crystal	space group	system	method	remark	relaxed work of separation W$_{sep}$ for the lowest-energy structure found with r2SCAN (both surfaces combined) [J/m2]
tantalum mononitride	Fm-3m	cleavage along the (111) plane, d = 1.27 Å between the separated layers, Ta outer layer on one surface and N on the opposite one, reconstructed over a 3.11 × 5.38 Å lateral cell	DFT-r2SCAN	not checked against measurements; in r2SCAN the structure is unstable, or nearly so, even before it's strained; may depend on the slab's thickness; the slab may have begun to change phase, so it may depend on the thickness; the clean faces are a reconstruction, which may need heat to form; the slab has begun to turn into another phase	0.459